Computed values

- TiGa6AlAs8 (P1), middle pair: DFT-r2SCAN shortest Ti–Ti distance 4.264 angstrom